First-principles data

* zincblende BN [F-43m], interstitial ruthenium (Ru_i) diffusion, 1+ charge state, unpaired electrons: 1: DFT-r2SCAN migration barrier for 3D percolation 2.30 eV
* monoclinic HfO2, Cr_i: DFT-HSE06 (4+/3+) CTL above the VBM 0.53 eV, (4+/3+) CTL below the CBM 5.19 eV, (3+/2+) CTL above the VBM 1.97 eV, (3+/2+) CTL below the CBM 3.75 eV, (2+/+) CTL above the VBM 3.83 eV, (2+/+) CTL below the CBM 1.89 eV
* orthorhombic CuLa3O2S3 [Pnma], self-localized hole: DFT-r2SCAN (remark: no self-trapped carrier was found) energy gain of the trapped state over the delocalized state 0.00 eV
* MgCrO4 [Cmcm], P on Cr's site, in equilibrium with the phases into which the crystal would decompose: r²SCAN with HSE06 band edges (remark: further charges may be stable) formation energy (charge 0, Fermi level at VBM) 1.63 eV, formation energy (charge -1, Fermi level at VBM) 3.62 eV
* cubic Ta2Lu2O7 [Fd-3m], (100) surface plane, outermost layer O, subsurface Lu2Ta2: DFT-r2SCAN electron work function 3.97 eV
* BaSn5 [P6/mmm], (11-20) surface, ending in BaSn5 over BaSn5: DFT-r2SCAN electron work function 3.67 eV
* EuHgSn [P63mc], neutral Sn vacancy, Sn-rich: DFT-r2SCAN defect formation energy (no ionic relaxation) 1.87 eV, variation of the total magnetic moment -0.1 μB
* hexagonal close-packed Ru, Al as a dilute alloying solute: DFT-r2SCAN (remark: it replaces Ru) solution energy E_sol (elemental solute reference) -0.68 eV, E_sol at the solubility limit 0.75 eV, solute misfit volume 0.7 Å³ per solute atom, E_bind of the solute with its most strongly bound neighboring vacancy 0.21 eV
* monoclinic Sc3SiSe2 [C2/c], (10-1) surface plane, outermost layer Sc, subsurface ScSiSe2: DFT-r2SCAN electron work function 3.51 eV
* monoclinic Sc2BaSi3O10 [P21/m], La_Ba: r²SCAN with HSE06 band edges zero-phonon line energy E_ZPL for capture of a hole by the defect with charge 0 5.54 eV, Franck-Condon shift dFC for capture of a hole by a center of charge 0 1.05 eV, average phonon energy for hole capture in charge state 0 65 meV, Huang–Rhys factor S (lower bound, hole capture, q = 0) 16.1, classical barrier ΔEb for non-radiative hole capture in the 0 charge state 4.82 eV, luminescence band maximum for radiative capture of a hole by the defect with charge 0 4.49 eV
* rhombohedral Sr6CaZrB6O18 [R-3], V_O, 18f (0.01, 0.26, 0.19): r²SCAN with HSE06 band edges (2+/0) CTL above the VBM 3.85 eV, (2+/0) CTL below the CBM 2.23 eV, (0/-) CTL above the VBM 5.52 eV, (0/-) CTL below the CBM 0.56 eV
* δ-GeS2 [I41/acd], (110) surface plane, outermost layer S, subsurface Ge, from the bulk band edges: DFT-HSE06 conduction band minimum below the vacuum level 3.54 eV
* cubic YbPo [Fm-3m], (111) surface plane, outermost layer half a layer of Po, subsurface Yb: r²SCAN+rVV10 surface energy 1.03 J m⁻²
* Ni0.125Mg0.875MoO4 [P2/c], random alloy: DFT-HSE06 computed band-gap energy 3.75 eV
* InSb0.511As0.489 [F-43m], substitutionally disordered alloy: r²SCAN+rVV10 heat of formation -0.26 eV atom⁻¹
* tetragonal Y4SiSe3 [I4/mmm], neutral V_Si, silicon-rich environment: DFT-r2SCAN defect formation energy (no ionic relaxation) 3.01 eV